Computed values

the GeSiCSn(11-20) surface [R3m] (thickness t = 3.7 Å) was studied in MACE-MPA-0 (machine-learned potential), where its γ_surf equals 0.85 J/m².